Simulation summary

When HfSSe (space group P21/m) is calculated with optB88-vdW, the formation energy per atom is -1.7 eV atom⁻¹. We ran SevenNet-0 (machine-learned potential) on GaHF2 (space group P4/mmm) and found that its formation energy per atom is -1.6 eV atom⁻¹. When SrLa2MnO5 (space group I4/mcm) is calculated with PBE+U, the formation energy per atom is -3.2 eV atom⁻¹. We ran PBE+rVV10L on CrFeZnIn (space group P4mm) and found that its formation energy per atom is 0.3 eV atom⁻¹. We ran SevenNet-l3i5 (machine-learned potential) on trigonal AlBiO4 (space group P3_221) and found that its formation energy per atom is -1.5 eV atom⁻¹. We ran GGA-PBE on tetragonal P2OTe2 (space group P4/nmm) and found that its formation energy per atom is 0.1 eV atom⁻¹. We ran PET-OMat-S (machine-learned potential) on TiVCo2Si2 (space group P21/m) and found that its formation energy per atom is -0.7 eV atom⁻¹. We ran GGA-PBE on orthorhombic ordered SrZr0.5Hf0.5O3 (space group Amm2) and found that its formation energy per atom is -3.3 eV atom⁻¹. When Sr3Hf2ZrO9 (space group P4/mmm) is calculated with SevenNet-0 (machine-learned potential), the formation energy per atom is -3.3 eV atom⁻¹. When rhombohedral SnZrO3 (space group R3m) is calculated with GGA-PBEsol, the formation energy per atom is -2.5 eV atom⁻¹. We ran GGA-PBE on RuCo4Si10 (space group Immm) and found that its formation energy per atom is -0.4 eV atom⁻¹. When TaSbO5 (space group I4mm) is calculated with GGA-PBE (remark: doubtful: it includes the strain energy of another functional's geometry), the formation energy per atom is -1.7 eV atom⁻¹. When HgMn3S2Te2 (space group P3m1) is calculated with PET-OMat-S (machine-learned potential), the formation energy per atom is -0.2 eV atom⁻¹. When CdIn2GeO6 (space group P-6m2) is calculated with GGA-PBEsol (remark: doubtful: it includes the strain energy of another functional's geometry), the formation energy per atom is -1.4 eV atom⁻¹. We ran GGA-PBE on tetragonal TiSiO4 (space group I-4) and found that its formation energy per atom is -2.9 eV atom⁻¹. We ran GGA-PBE on Ta4Cr3Pt5 (space group Amm2) and found that its formation energy per atom is -0.3 eV atom⁻¹. We ran MS2 on tetragonal LaNbO4 (space group P-4m2) and found that its formation energy per atom is -2.9 eV atom⁻¹. We ran LDA on orthorhombic GaB7N4P4 (space group Pmm2) (remark: doubtful: it includes the strain energy of another functional's geometry) and found that its formation energy per atom is -0.4 eV atom⁻¹. When monoclinic NbPtSe4 (space group P2/m) is calculated with GGA-PBE (remark: doubtful: it includes the strain energy of another functional's geometry), the formation energy per atom is -0.4 eV atom⁻¹. We ran vdW-DF2 on orthorhombic ReAg (space group Cmmm) and found that its formation energy per atom is 0.7 eV atom⁻¹. When trigonal Mo2RhPt (space group P3m1) is calculated with optB88-vdW (remark: doubtful: it includes the strain energy of another functional's geometry), the formation energy per atom is 0.0 eV atom⁻¹. When trigonal Bi2SbS3 (space group P-3m1) is calculated with PET-OMat-S (machine-learned potential), the formation energy per atom is 0.0 eV atom⁻¹. We ran GGA-PBEsol on MgHgSbBr (space group R3m) and found that its formation energy per atom is -0.3 eV atom⁻¹. When PbO (space group Fm-3m) is calculated with rev-vdW-DF2, the formation energy per atom is -1.1 eV atom⁻¹. In the lab, PbO (litharge, P4/nmm) shows a formation enthalpy of -219 kJ/mol (298 K).